tetragonal LaAu2ZnGa [I-4m2] was studied in HSE, where its density of states within about 0.4 eV of the Fermi level equals 0.507 states/eV per atom.

The point defect S_P in cubic Ti4P3 [I-43d] (site fraction 1/12) was studied in BLYP, where its density of states within about 0.4 eV of the Fermi level equals 0.767 states/eV per atom.